amorphous HfO2 film surface with an areal OH density of 6.7/nm², reaction O-H* + Hf(NMe2)4 → O-Hf(NMe2)3* + HNMe2 (Hf(NMe2)4 = tetrakis(dimethylamido)hafnium) at a full inhibitor layer of CF3C2H4SH (bound by CF3C2H4SH + OH* → C3H4SF3* + H2O; 3.3 per nm²), 1.19 nm² surface unit cell by rev-vdW-DF2//r2SCAN+rVV10 (remark: not checked against measurements; one patch of a glass that a learned potential made) => reaction energy (from the separated reactants to the adsorbed products) -0.11 eV
bare TiN(100), bis(cyclopentadienyl)nickel adsorbed on a full inhibitor layer of aniline (bound by aniline → C6H6N* + ½ H2; 4.5 per nm²), 1.78 nm² cell by transition-state theory on rev-vdW-DF2//r2SCAN+rVV10 (remark: not checked against measurements; its electronic state is in doubt; with estimated vibrations) => log10 of the rate constant of molecular desorption in s⁻¹ (150 °C) 12.9
Ru(0001) with O adatoms occupying 25% of the hcp hollow sites in a (2×2) array, tricarbonyl(trimethylenemethane)ruthenium adsorbed on a full inhibitor layer of aniline (bound by aniline → C6H6N* + ½ H2; 4.0 per nm²), less one molecule per cell,, 1.76 nm² surface unit cell by r2SCAN+rVV10 (remark: not checked against measurements) => molecular adsorption energy (negative if bound) -1.03 eV
pristine W(110), reaction [C4H9S]* + Ru(tmm)(CO)3 → [C4H9S]Ru(tmm)(CO)2* + CO (Ru(tmm)(CO)3 = tricarbonyl(trimethylenemethane)ruthenium) at a full inhibitor layer of butanethiol (bound by BuSH → C4H9S* + ½ H2; 6.1 per nm²), 10 Pa gas pressure, 1.48 nm² cell by transition-state theory on r2SCAN+rVV10 (remark: not checked against measurements; from a constrained structure, not a true saddle; with estimated vibrations) => log10 of the prefactor of the reaction from the adsorbed state in s⁻¹ (250 °C) 10.3, log10 of the rate constant of the reaction from the adsorbed state in s⁻¹ (250 °C) -68.2
amorphous SiO2 film surface with an areal OH density of 4.1/nm², reaction O-H* + RuCpEt(CO)2 → O-Ru(C5H5)(CO)2* + C2H6 (RuCpEt(CO)2 = dicarbonyl(cyclopentadienyl)(ethyl)ruthenium) at a full inhibitor layer of acetic acid (bound by AcOH + OH* → C2H3O2* + H2O; 3.4 per nm²), 1.45 nm² surface unit cell by r2SCAN+rVV10 (remark: not checked against measurements; a higher saddle may lie on the way; a spectator ligand has slipped on or left its metal; an unconfirmed saddle; one patch of a glass that a learned potential made; the slab has a lower form) => transition-state energy (relative to the separated reactants) 2.54 eV, activation barrier (from the adsorbed state) 3.28 eV, shift of the transition-state energy by the inhibitor (inhibited less uninhibited surface, each at its best site) 2.43 eV